Simulation summary

We ran r2SCAN on interstitial H in amorphous In-Ga oxide (In:Ga = 3:1) (180-atom sample no. 6, Fermi level at the conduction band minimum, against ½H2) (remark: a learned potential made the glass; not checked against measurements; includes a lasting rearrangement of the glass) and found that its formation energy at the most stable site (charge -1, as a hydroxyl beside two trapped electrons) is 0.62 eV.
We ran r2SCAN on a W-on-Ti substitution in TaTiN2 (#141) (atomically ordered alloy) and found that its Bader charge of W is 1.40 e, its magnetic moment of W is 0.0 μB, its relaxation volume is 3.3 Å³, its shortest W-N distance is 2.17 Å and its shortest W-Ta distance is 2.74 Å.
When the gas-phase dissociative ionization e⁻ + SiMe3(nBu) → SiMe3 + nBu⁺ (rearranged) + 2 e⁻ is calculated with B2GP-PLYP-D3(BJ)//ωB97X-D3(BJ) (remark: not checked against measurements), the thermochemical threshold energy at 0 K is 10.78 eV.
When an O atom (neighbours Ga at 1.89 Å (which has 4 O), Zn at 1.98 Å (4 O), Zn at 2.07 Å (4 O), In at 2.24 Å (5 O); 3.23 Å from the defect) at an O vacancy (charge +2; the missing O was bonded to 1 In, 1 Ga and 1 Zn; nearest metals Zn at 2.0 Å, Ga at 2.3 Å, In at 2.5 Å, Ga at 3.1 Å and Ga at 3.3 Å) in am-InGaZnO4 is calculated with HSE06 ΔSCF on r2SCAN geometries (remark: not checked against measurements; a learned potential made the glass; without the cell's charged background, about 0.2 eV higher per unit of positive charge), the core-level O 1s binding-energy shift (relative to its element's mean in the defect-free film) is 0.81 eV.